At the HSE06 level, CaCuNiGa2 (I-4m2) shows an E_f of -0.34 eV/atom.

According to MN12-SX, Ge3S2Te (P-3m1) has a calculated direct gap E_g,dir of 1.259 eV.

At the r2SCAN level, In3AlPAs3 (R3m) (+1.5% uniaxial strain along [1-100]) shows a ΔE vs. the undeformed cell of 1.641 meV per atom and a σ_uniaxial (tensile > 0) of 1.337 GPa.

At the optB88-vdW level, ZrAsSe (Immm) shows an electronic DOS in a window of about ±0.2 eV centered on the Fermi energy of 0.164 states/eV per atom.

According to HISS, TiSi3C4 (P3m1) has a calculated band-gap energy of 1.91 eV.

According to PBEsol, MnNbVO6 (P1) (remark: without LO-TO splitting) has a highest phonon wavenumber at q = 0 (without LO–TO splitting) of 881 cm^-1.

At the HSE06 level, ordered Sc0.625In0.375N (Immm) shows a crystallographic density D_x of 6.005 g/cm³, a mean nearest-neighbour distance of 2.233 angstrom, a lattice parameter along the a axis of 4.544 angstrom, a length of lattice vector b of 4.561 angstrom, a lattice parameter c of 18.18 angstrom and an average of the 6 shortest interatomic distances from the In site of 2.292 angstrom.

At the r2SCAN level, ordered MgS0.2Te0.8 (I-4m2) shows a B_0 of 41 GPa.

At the r2SCAN level, CsRbGa2S4 (C2) shows a crystallographic density D_x of 3.322 g/cm³, a mean nearest-neighbour distance of 2.618 angstrom, a lattice parameter along the a axis of 7.474 angstrom, a length of lattice vector b of 12.01 angstrom, a lattice parameter c of 5.902 angstrom and an angle β between the conventional lattice vectors a and c of 113.5 °.

At the HSE06 level, Li3NbS4 (P-43m) shows a calculated direct gap E_g,dir of 4.096 eV.

At the PBEsol level, IrSnTe4 (C2/m) (+1.5% uniaxial strain along [001]) shows a V/N of 27.3 Å³ per atom.

At the PBEsol level, Sr2IrH5 (I4mm) (+1.2% uniaxial strain along [001]) shows a ΔE vs. the undeformed cell of 0.372 meV per atom and a σ_uniaxial (tensile > 0) of 0.993 GPa.

According to BEEF-vdW, ZrMoN (Pmn21) has a V/N of 14.0 Å³ per atom.

According to r2SCAN, ZrPt3Si2 (P6/mmm) has a V/N of 16.1 Å³ per atom.

According to MACE-MPA-0 (machine-learned potential), Cu2CdGeSeTe3 (Cm) (-1.5% biaxial strain in the (001) plane) has a V/N of 28.0 Å³ per atom.

According to PET-OMat-S (machine-learned potential), YLuV2O8 (I-4) has a B_0 of 144 GPa.

At the PBEsol level, Al2BN2P (Imm2) (remark: doubtful) shows a static ε_r of 11.0.

According to r²SCAN+D3(BJ)-ATM, ordered TaMo0.5W1.5 (Cmmm) has an E_f of -0.06 eV/atom.

According to LDA, MgZrRuRh (P4mm) has an E_f of -0.55 eV/atom.

At the r²SCAN+SOC level, TaRhPt (Imm2) shows an electronic DOS in a window of about ±0.2 eV centered on the Fermi energy of 0.629 states/eV per atom and an average electron speed at the Fermi level of 4.540 10⁵ m/s.

At the PBEsol level, YCuS2 (P3m1) shows a lowest optical-branch frequency at the BZ center (negative for an imaginary mode) of 95.40 cm^-1, an orientationally averaged electronic relative permittivity ε_r,∞ of 9.111 and an isotropically averaged refractive index n(λ → ∞) of 3.018.

According to HSE12s, LaPt3Al2 (P6/mmm) has a V/N of 18.0 Å³ per atom.

According to PET-OMat-S (machine-learned potential), AuLiIn2O4 (P-6m2) (at 4 GPa) has a V/N of 14.1 Å³ per atom.

According to PET-OMAD-S (machine-learned potential), CsPSSe2 (Immm) (-0.8% uniaxial strain along [100]) has a ΔE vs. the undeformed cell of 0.173 meV per atom and a σ_uniaxial (tensile > 0) of -0.235 GPa.

According to PBEsol, ordered Ge0.125Si0.875 (P-4m2) (+1.5% biaxial strain in the (001) plane) (remark: without LO-TO splitting) has a highest phonon wavenumber at q = 0 (without LO–TO splitting) of 491 cm^-1.

According to r2SCAN, MgCd2HgSe4 (Amm2) has a lowest optical-branch frequency at the BZ center (negative for an imaginary mode) of 21.99 cm^-1.

At the PBEsol level, NaScBi2O6 (R3) (-1.5% biaxial strain in the (0001) plane) shows a V/N of 13.8 Å³ per atom.

At the PBEsol level, Ca2LaInN (P4/mmm) shows an electronic DOS in a window of about ±0.2 eV centered on the Fermi energy of 0.968 states/eV per atom, a VRH shear modulus G of 35.79 GPa, a VRH Young's modulus of 89.02 GPa, a c11 of 88.18 GPa, a c12 of 28.44 GPa and a c13 of 45.84 GPa.

At the PBEsol level, hcp silver (-2% biaxial strain in the (11-20) plane) (remark: without LO-TO splitting) shows a highest phonon wavenumber at q = 0 (without LO–TO splitting) of 187 cm^-1.

At the r2SCAN level, YScGa2N4 (C2/m) shows a V/N of 11.5 Å³ per atom.

At the r²SCAN+D3(BJ) level, Si4GeC3 (P-43m) (+0.8% biaxial strain in the (001) plane) shows a V/N of 12.7 Å³ per atom.

According to PBEsol+SOC, CoPtNi2N (P4/mmm) (remark: not the ground state) has an electronic DOS in a window of about ±0.4 eV centered on the Fermi energy of 1.380 states/eV per atom, a maximum local spin moment of 1.209 Bohr magnetons and a maximum absolute m_orb over all atomic sites of 0.057 Bohr magnetons.